DFT results

an interstitial O2 molecule in amorphous Ga-Zn oxide (Ga:Zn = 1:1) (at a site beside a void where it rests at charge 0 as a triplet O2 molecule, with O bonded to no metal, and O bonded to no metal) was studied in r2SCAN (remark: a learned potential made the glass; not checked against measurements, and a related check on crystals missed; one site in one model; includes a lasting rearrangement of the glass), where its effective correlation energy U equals -0.79 eV.

Within r2SCAN-D4/SMD//B3LYP-D4 with no outer waters, the substitution step from [GeF₃(OH)(H₂O)₂] + HF to [GeF₄(H₂O)₂] + H₂O in water (remark: not checked against measurements, and ωB97M-V/SMD's mean absolute error on binding constants is 8.1 log units) is found to have a log10 of the equilibrium constant at 25 °C of 6.9.

A Zn atom (bonded to 4 O; 3.40 Å from the defect) at an O vacancy (charge +2; the missing O was bonded to 4 In and 1 Zn; nearest metals Zn at 2.2 Å, In at 2.5 Å, In at 2.6 Å, In at 2.7 Å and In at 2.8 Å) in amorphous In-Zn oxide (In:Zn = 5:1) was studied in r2SCAN (remark: such values missed their lab check; a learned potential made the glass), where its quadrupole coupling C_Q of ⁶⁷Zn equals -23.2 MHz and its field-gradient asymmetry η equals 0.69.

Within r2SCAN, an O atom (bonded to 3 In and 1 Zn; to 3 In without the defect; 3.37 Å from the defect) at interstitial H (charge -1; as a hydroxyl; nearest metals In at 2.5 Å, In at 2.7 Å, Zn at 2.7 Å, In at 2.8 Å and Ga at 3.0 Å) in amorphous phase of In-Ga-Zn-O with 2:1:1 cation stoichiometry (remark: such values missed their lab check; a learned potential made the glass; metals trap two of the electrons, and in HSE06 such forms are almost never as stable as charge +1; includes a lasting rearrangement of the glass) is found to have a quadrupole coupling C_Q of ¹⁷O of -2.59 MHz and a field-gradient asymmetry η of 0.68.

Within HISS + transition-state theory with r2SCAN prefactors, a single H trapped at an O vacancy in amorphous In–Zn–O with an In:Zn cation ratio of 1:1 (site average) (remark: a learned potential made the glass; not checked against measurements; in r2SCAN it would probably ionise first at some sites) is found to have a log10 of the lowest-barrier hop's rate per second (charge +1, from H on metal to a hydroxyl, at 100 °C) of -5.2, a log10 of the lowest-barrier hop's rate per second (charge +1, from H on metal to a hydroxyl, at 250 °C) of 0.0 and a log10 of the lowest-barrier hop's rate per second (charge +1, from H on metal to a hydroxyl, at 400 °C) of 2.9.

Within HSE06//r2SCAN+rVV10, a rearranged bare (010)-oriented beta-Ga₂O₃ surface that has adsorbed 2.9 × 10¹⁴ HCl molecules/cm² (surface unit cell of 1.37 nm²) is found to have a highest occupied level of the slab's upper half (relative to vacuum) of -8.54 eV and a lowest unoccupied level of the slab's upper half (relative to vacuum) of -3.91 eV.

Cl at the Σ5 (210)[001] symmetric tilt grain boundary in fcc Rh (substituting for Rh, 1.24 solute atoms per nm²) was studied in PBEsol + Landauer transport (remark: the same calculation in r2SCAN missed its lab check on pure metals' clean boundaries; may not be converged), where its specific resistance added to the clean boundary's equals 0.072 fΩ m², its specific resistance equals 0.390 fΩ m², its mean electron reflection probability equals 47.7 % and its Landauer conductance per area equals 1.223 ×10¹⁵ S/m².

F on O's site in amorphous InGaZnO4 (cooled at 3 K/ps) (at an O site originally bonded to Ga at 1.84 Å, In at 2.06 Å, In at 2.12 Å) was studied in r2SCAN (remark: a learned potential made the glass; not checked against measurements; one site in one model; in a larger cell the conduction band may take its electrons), where its transition level below conduction band (+1/-1) equals -1.01 eV.

the reaction SnCl₄(OH₂)(g) + e⁻ → SnCl₄⁺(g) + H₂O(g) + 2e⁻ was studied in B2GP-PLYP-D3(BJ)//ωB97X-D3(BJ) (remark: not checked against measurements), where its thermochemical threshold energy at 0 K equals 11.49 eV.

the transition state of the gas-phase protolysis Ru(EtCp)(dmpd) + HCl → Ru(EtCp)Cl + Hdmpd (singlet path, step 2 of 2; Hdmpd: 2,4-dimethyl-1,3-pentadiene, dmpd: 2,4-dimethylpentadienyl) was studied in ωB97X-D3(BJ), where its Ru-C distance (bond that the reaction breaks) equals 2.16 Å, its Ru-C Mayer bond order (bond that the reaction breaks) equals 2.35, its H-Cl distance (bond that the reaction breaks) equals 2.21 Å, its H-Cl Mayer bond order (bond that the reaction breaks) equals 0.17, its Ru-Cl distance (bond that the reaction forms) equals 3.24 Å and its Ru-Cl Mayer bond order (bond that the reaction forms) equals 0.25.

Si–O scission in SiH₃-OH by HF(aq) (explicit solvation by 3 further H2O, 1 mol dm⁻³ etchant, by an associative mechanism) was studied in ωB97M-V/SMD//B3LYP-D4 (remark: this method missed its lab check), where its Gibbs energy barrier at 25 °C (largest rise from the reactants or any minimum reached first) equals 54.6 kJ/mol, its log10 of the Eyring rate per bond in s⁻¹ (25 °C, 1 mol/L of etchant) equals 3.2 and its log10 of the second-order Eyring rate constant per bond in L mol⁻¹ s⁻¹ (25 °C, dilute limit) equals 3.2.

The reaction I* + H* → HI(g) (recombinative desorption) at the two atoms of one dimer (Ge-I and Ge-H) on otherwise H-terminated Si(001)-(2×1) (surface cell area 2.36 nm²) was studied in rev-vdW-DF2//r2SCAN+rVV10 (remark: not checked against measurements), where its reaction energy (to the separated products) equals 2.19 eV.

the gas-phase DEA reaction CoBr₂ + e⁻ → CoBr⁻ + Br was studied in ωB97M-V//ωB97X-D3(BJ) (remark: not checked against measurements; a ground state's spin is unsure), where its thermochemical threshold energy at 0 K equals 2.07 eV.

Within harmonic transition-state theory on rev-vdW-DF2, the reaction CoCp(CO)2* → Co(cyclo[CCHCHCHCH])(CO)2* + H* on Si-terminated CoSi2(111) precovered with 16.1 Si per nm² (1.49 nm² surface supercell) (remark: this method missed its lab check on clean surfaces' barriers; the barrier may be too high, as the path starts above the reactants' lowest state; the barrier may be too low, as DFT didn't follow the whole path; may be too fast, as any rise to the separated fragments isn't counted) is found to have a log10 of the forward rate constant in s⁻¹ (200 °C) of 5.5, a log10 of the forward rate constant in s⁻¹ (300 °C) of 6.9, a log10 of the forward rate constant in s⁻¹ (400 °C) of 7.9 and a log10 of the reaction probability per collision from the gas (300 °C) of -4.0.

An O atom (bonded to 3 Al at 1.85 to 2.10 Å and 1 W at 2.11 Å; 2.1 Å into the amorphous Al2O3 from the electrode's outer plane) in a stack of W(110)/amorphous Al₂O₃/W(110) with an excess of 6.2 O atoms nm⁻² was studied in r2SCAN ΔSCF (remark: atoms' shifts narrowly missed their lab check; one small model of the interface; the stack has a lower, rebuilt form; the shift's zero is unsure by a few tenths of an eV), where its core-level O 1s binding-energy shift (relative to the mean line 3 to 5.5 Å from the metal in the amorphous Al2O3) equals -0.98 eV.

An In atom (bonded to 6 O; 3.84 Å from the defect) at interstitial H (charge -1; as H on metal; nearest metals In at 1.8 Å, Zn at 1.9 Å, In at 2.7 Å, Zn at 2.8 Å and Zn at 3.6 Å) in amorphous phase of In-Ga-Zn-O with 5:1:3 cation stoichiometry was studied in LAK on r2SCAN geometries (remark: such values missed their lab check, which had only other elements; a learned potential made the glass; usually not the lowest form at this charge), where its quadrupole coupling C_Q of ¹¹⁵In equals 244 MHz.

Within r2SCAN, an O atom (bonded to 3 In; 3.10 Å from the defect) at interstitial H (charge +1; as a hydroxyl; nearest metals Ga at 2.3 Å, Ga at 2.4 Å, Ga at 2.6 Å, Zn at 2.7 Å and In at 2.7 Å) in amorphous In-Ga-Zn oxide (In:Ga:Zn = 2:2:1) (remark: not checked against measurements; a learned potential made the glass; without the cell's charged background, about 0.2 eV higher per unit of positive charge; with the core hole its sign may differ) is found to have an initial-state O 1s binding-energy shift (relative to its element's mean in the defect-free film) of 0.11 eV and an initial-state O 1s binding-energy shift (relative to the same atom without the defect) of 0.01 eV.

Within r2SCAN+rVV10 on rev-vdW-DF2 geometries, an ordered monolayer of the alcohol C18H38O (R-OH → RO* + ½ H2, R = octadecyl) on clean Ru(0001) (coverage 4.54 molecules nm⁻², 2 per surface cell) (remark: not checked against measurements) is found to have a reaction energy per molecule (from the uncoated surface and the gas, negative if favourable) of -2.37 eV and a work function of the uncoated surface of 5.16 eV.

Within transition-state theory on rev-vdW-DF2//r2SCAN+rVV10, the ligand transfer F* + AlCl(CH3)2 → Cl* + AlF(CH3)2, which hands Cl to the added Al atom (originally bonded to 5 F) on α-AlF3(01-12) with one added AlF3 unit (1.92 nm² cell) (remark: r2SCAN+rVV10 missed its lab check on barriers; a higher saddle may lie on the way; a more strongly bound state lies off this path; the barrier may be largely the molecule's release from another site; the products lie above the transition state) is found to have a log10 of the rate constant of crossing the barrier in s⁻¹ (from the adsorbed state, 150 °C) of -5.4, a log10 of the rate constant of crossing the barrier in s⁻¹ (from the adsorbed state, 250 °C) of -1.7 and a log10 of the rate constant of crossing the barrier in s⁻¹ (from the adsorbed state, 350 °C) of 0.9.

SiH₄ adsorbed on hydroxylated α-cristobalite SiO₂(101) with 4.9 single Si–OH groups per nm² (molecular adsorption, coverage 0.61 nm⁻²) was studied in r2SCAN+rVV10, where its deformation energy of the surface equals 0.00 eV, its deformation energy of the adsorbate equals 0.00 eV, its interaction energy of the deformed adsorbate and surface equals -0.22 eV, its nonlocal dispersion term of the adsorption energy equals -0.13 eV, its zero-point energy change on adsorption equals 0.04 eV and its highest harmonic wavenumber of the adsorbate equals 2239 cm-1.

Within CCSD(T)//ωB97X-D3(BJ), gaseous CH3CF2 (name: 1,1-difluoroethyl radical) (remark: not checked against measurements) is found to have a vertical ionization energy of 9.21 eV and an anion vertical detachment energy of 1.68 eV.

The lithium interstitial (Liᵢ) in hafnium mononitride (#225) was studied in optB86b-vdW on r2SCAN geometries (remark: not checked against measurements), where its solution energy (against bulk Li) equals 4.54 eV.

chain-C6(ad) → CCCC(ad) + C2(ad) on the Al–Ni termination of NiAl(110) (chain-C6: a chain of bare carbon atoms) was studied in harmonic transition-state theory on r2SCAN+rVV10//rev-vdW-DF2 (remark: the same calculation in rev-vdW-DF2 missed its lab check on barriers), where its log10 of the forward rate constant in s⁻¹ (200 °C) equals 0.8, its log10 of the forward rate constant in s⁻¹ (300 °C) equals 2.6, its log10 of the forward rate constant in s⁻¹ (400 °C) equals 3.9 and its log10 of the backward rate constant in s⁻¹ (300 °C, per site at unit coverages) equals 3.2.

The reaction Mo(CO)6 → MoC6O6(NH2)* (in which the surface's Si-N bond parts, with what it took from the surface in brackets) at a full inhibitor layer of hexafluoroacetylacetone (enol) (bound by Hhfac + NH2* → C5HO2F6* + NH3; 1.7 per nm²), less one molecule per cell, on amorphous Si₃N₄ with surface densities of 4.3 NH₂ and 4.3 NH per nm² (surface cell area 1.16 nm², p = 10 Pa) was studied in transition-state theory on HSE06-D3(BJ)//r2SCAN+rVV10 (remark: not checked against measurements; its edge-sharing tetrahedra may be unusually reactive; one patch of a glass that a learned potential made; the slab has a lower form; with estimated vibrations), where its log10 of the rate constant of the reaction from the adsorbed state in s⁻¹ (250 °C) equals -3.3.

the gas-phase dissociation TiOBr2⁺ → TiBr2 + O⁺ was studied in ωB97M-V//ωB97X-D3(BJ) (remark: not checked against measurements), where its dissociation energy at 0 K equals 9.70 eV.

the gas-phase dissociative ionization e⁻ + AsH2(NHtBu) → AsH2⁺ + NHtBu + 2 e⁻ was studied in r2SCAN-D4//ωB97X-D3(BJ) (remark: not checked against measurements), where its thermochemical threshold energy at 0 K equals 11.95 eV.

molecular O₂ trapped interstitially in an amorphous In/Ga/Zn oxide, In:Ga:Zn = 3:1:2 (mean over near-void sites) was studied in HSE06 (remark: a learned potential made the glass; not checked against measurements, and a related check on crystals missed), where its transition level below conduction band (0/-2) equals 0.46 eV, its transition level below conduction band (0/-1) equals 0.52 eV and its transition level below conduction band (-1/-2) equals 0.32 eV.

The band of the bend of SiH bonded to three Si (2 modes per cell) at the reacting site after the step H2O(g) → OH* + H* (at the two atoms of one dimer (bare Si and bare Si)) on bare Si(001)-2×1 (2.4 nm² supercell) was studied in rev-vdW-DF2 (remark: not checked against measurements; the product may have lower forms), where its infrared intensity (per cell, field normal to the surface) equals 0.8 km/mol.

Within r2SCAN with semicore states, an O atom (bonded to 1 In, 1 Ga and 2 Zn at 1.84 to 2.24 Å) in amorphous phase of In-Ga-Zn-O with 1:1:4 cation stoichiometry (quenched sample no. 2, free of defects) (remark: such values missed their lab check; a learned potential made the glass) is found to have a quadrupole coupling C_Q of ¹⁷O of 3.29 MHz.

Within PBEsol + Boltzmann transport, B2 RhZn (remark: the same calculation in r2SCAN missed its lab check) is found to have an electron mean free path at 295 K, as ρλ over the phonon-limited resistivity of 14.3 nm and a current-weighted electron mean free path at 295 K of 16.6 nm.

the reaction Rh(acac)(CO)* → Rh(acac)* + CO* on Si-terminated MnP-type RhSi(011) (axes b < a < c) (acac: acetylacetonate) was studied in harmonic transition-state theory on r2SCAN+rVV10//rev-vdW-DF2 (remark: the same calculation in rev-vdW-DF2 missed its lab check on barriers), where its log10 of the forward rate constant in s⁻¹ (200 °C) equals 1.1, its log10 of the forward rate constant in s⁻¹ (300 °C) equals 3.0, its log10 of the forward rate constant in s⁻¹ (400 °C) equals 4.4 and its log10 of the backward rate constant in s⁻¹ (300 °C, per site at unit coverages) equals 5.1.

Within HSE06-D3(BJ)//r2SCAN+rVV10, the reaction CBr4(g) → CBr3* + Br* (dissociative adsorption; CBr3 goes to the As atom and Br to the Ga atom) at a threefold atom at the trench's edge and the dimer atom that it bears (bare Ga and bare As) on clean GaAs(001)-β2(2×4) (2.55 nm² cell) (remark: not checked against measurements) is found to have an adsorption energy before reaction (negative if bound) of -0.95 eV and a reaction energy (from the separated reactants to the product) of -2.86 eV.